{"formula": "amorphous InGaZnO4 of low density (5.24 g/cm³)", "case": "In atom (bonded to 5 O at 2.08 to 2.16 Å), defect-free, quenched sample 4", "xc": "r2SCAN", "remark": "such values missed their lab check, which had only other elements; a learned potential made the glass", "nuclear quadrupole interaction constant C_Q(¹¹⁵In) [MHz]": 117, "electric-field-gradient (EFG) asymmetry η": 0.66}
{"formula": "Pca21-phase Hf0.5Zr0.5O2 doped with 3.12% La and 3.12% Y (cation-site basis) and containing 1.56% compensating O vacancies (O-site basis)", "case": "stress-free, one quasi-random Hf15Zr15LaYO63 cell", "xc": "HSE06", "remark": "not checked against measurements", "theoretical VBM–CBM gap (counting any defect levels) [eV]": 4.98}
{"formula": "H–Si(100)(2×1) with one Si–H bond per dimer atom", "case": "band of the scissor of CH2 bonded to two C (mixed with the antisymmetric deformation of CH3 bonded to O; one mode per cell) at the reacting site after the step Si-H* + Si(nPr)(OMe)3 → Si-Si(nPr)(OMe)2* + MeOH, 1.2 nm² cell", "xc": "PBEsol", "remark": "not checked against measurements; the product may have lower forms; rough, from few k-points", "in-plane IR intensity per cell (x + y) [km/mol]": 16}
{"formula": "amorphous In-Ga-Zn oxide (In:Ga:Zn = 5:1:6)", "case": "Zn atom (bonded to 5 O; to 4 O without the defect; 3.94 Å from the defect) at interstitial H (charge -1; as a hydroxyl; nearest metals Zn at 2.4 Å, Zn at 2.5 Å, In at 2.5 Å, Zn at 2.5 Å and In at 2.9 Å)", "xc": "HSE06 on r2SCAN geometries", "remark": "such values missed their lab check; a learned potential made the glass; metals trap two of the electrons, and in HSE06 such forms are almost never as stable as charge +1; includes a lasting rearrangement of the glass", "⁶⁷Zn quadrupolar coupling constant C_Q [MHz]": 8.8}
{"formula": "XeF2 adsorbed on Ru(0001) bearing a monolayer H overlayer in fcc hollows", "case": "coverage 0.99 per nm², intact", "xc": "r2SCAN+rVV10", "remark": "at best metastable, as a reacted form is lower in r2SCAN+rVV10", "shortest adsorbate-surface F(ads)···Ru(surf) contact (non-bonded) [Å]": 3.25, "largest change in Xe-F bond length on adsorption [Å]": 0.014}
{"formula": "initially bare wurtzite ZnO(10-10) after replacing 6.0 O per nm² by 2 Br apiece", "case": "1.34 nm² cell", "xc": "r2SCAN+rVV10", "remark": "from a provisional projection", "ICOHP(Br-Zn), mean for added Br bonded to 2 Zn [eV]": -1.70, "ICOBI bond index of the Br–Zn bonds, averaged over added Br with Zn coordination number 2": 0.27}
{"formula": "amorphous In-Ga-Zn oxide (In:Ga:Zn = 1:1:2)", "case": "Ga atom (neighbours O at 1.77, 1.78 and 1.83 Å; nearest metal Ga at 2.90 Å; 2.96 Å from the defect) at an O vacancy (charge +2; the missing O was bonded to 1 In, 1 Ga and 2 Zn; nearest metals Zn at 2.4 Å, In at 2.5 Å, Zn at 2.7 Å, Zn at 2.9 Å and Ga at 3.0 Å)", "xc": "HSE06 on r2SCAN geometries", "remark": "such values missed their lab check; a learned potential made the glass; includes a lasting rearrangement of the glass", "⁷¹Ga quadrupolar coupling constant C_Q [MHz]": 64.2, "electric-field-gradient (EFG) asymmetry η": 0.29}
{"formula": "OH⁻-mediated Si–N bond breaking in the Si(NH2)3-N(SiH3)2 cluster model of silicon nitride in water", "case": "3 further explicit waters, etchant at 1 mol/L, associative path", "xc": "PBE0-D3(BJ)/SMD//B3LYP-D4", "remark": "this method missed its lab check", "free energy of the pre-reaction complex with respect to the isolated reactants at 25 °C [kJ mol⁻¹]": 28.5, "activation free energy from the separated reactants to the first transition state (Si–O bond formation) at 25 °C [kJ mol⁻¹]": 64.4, "free energy ΔG of the reaction intermediate referenced to infinitely separated reactants (adduct, 25 °C) [kJ mol⁻¹]": 40.4, "ΔG‡(TS2) with respect to the separated reactants for Si–N bond scission at 25 °C [kJ mol⁻¹]": 57.3, "relative free energy of the product complex (PC) at 25 °C, with the sum of the isolated reactants set to zero [kJ mol⁻¹]": -20.3}
{"formula": "amorphous HfO2 with 6.7 OH per nm²", "case": "tetrakis(dimethylamido)hafnium adsorbed on a full inhibitor layer of methoxytrimethylsilane (bound by SiMe3(OMe) + H* → SiC3H9* + CH4O; 2.5 per nm²), less one molecule per cell,, 1.19 nm² cell, gas at 10 Pa", "xc": "transition-state theory on r2SCAN+rVV10", "remark": "not checked against measurements; one patch of a glass that a learned potential made; with estimated vibrations", "log10 θ_mol,eq (fractional, non-reactive) at 250 °C": -6.4}
{"formula": "single-silanol-terminated (101) surface of α-cristobalite SiO2 with a hydroxyl density of 4.9 nm⁻²", "case": "etch step (*O)3SiH + HF(g) + H2O(g) → (*O)2SiHF + *OH + H2O(g) (HF breaking the Si-O back bond, with H2O as the proton's relay), 1.63 nm² cell", "xc": "HSE06-D3(BJ)//r2SCAN+rVV10 with a CCSD(T) cluster correction", "remark": "not checked against measurements; a better way to the gas may need less", "energy required to desorb the volatile reaction product [eV]": 0.46}
{"formula": "interstitial hydrogen in amorphous indium gallium oxide (In:Ga = 2:1)", "case": "180-atom sample no. 3, Fermi level at the conduction band minimum, against ½H2", "xc": "HISS", "remark": "a learned potential made the glass; not checked against measurements", "formation energy of the energetically most favourable site, charge +1 [eV]": -1.15, "formation energy of the charge -1 defect at its most stable site, with only hydrides counted in the -1 state [eV]": 0.63}
{"formula": "clean (100) surface of TiN", "case": "reaction Ru(dmbd)(CO)3 → Ru(CO)3* + dmbd* (Ru(dmbd)(CO)3 = tricarbonyl(2,3-dimethylbutadiene)ruthenium) at a full inhibitor layer of acetylacetone (enol) (bound by Hacac → C5H7O2* + ½ H2; 3.4 per nm²), less one molecule per cell,, 1.78 nm² cell", "xc": "optB88-vdW//r2SCAN+rVV10", "remark": "not checked against measurements; from a constrained structure, not a true saddle", "E_TS relative to the separated reactants [eV]": 2.18, "E_TS(inhibited) − E_TS(uninhibited), each at its best site [eV]": 3.10}
{"formula": "electron-induced breakup of a free Ir(SiH3) molecule into atomic iridium, the SiH3⁺ cation and 2 outgoing electrons", "xc": "B2GP-PLYP-D3(BJ)//ωB97X-D3(BJ)", "remark": "not checked against measurements", "thermodynamic threshold (T = 0 K) [eV]": 11.15}
{"formula": "CH3NCH(O)O* dissociation into CH3N* and HCOO* on Cu(111)", "xc": "rev-vdW-DF2", "remark": "not checked against measurements", "Δ_rE for separately adsorbed species [eV]": -1.12}
{"formula": "GaN(0001) with 3/4 ML of Cl (1 ML = one per top-layer Ga atom)", "case": "surface Cl atom (bonded to 2 Ga; 0.3 Å below the surface's top heavy atom; one of 3 alike)", "xc": "r2SCAN on r2SCAN+rVV10 geometries", "remark": "the slab has an unscreened polarization field", "Cl Bader charge (ground state) [e]": -0.58, "Bader charge on Cl in the core-hole state, including the charge of the hole [e]": 0.04}
{"formula": "H2O2 adsorbed on bare AlN(10-10)", "case": "coverage 1.08 per nm², intact", "xc": "r2SCAN+rVV10", "remark": "not checked against measurements; at best metastable, as a reacted form is lower in r2SCAN+rVV10", "E_slab+ads − E_slab − E_ads,free [eV]": -1.88}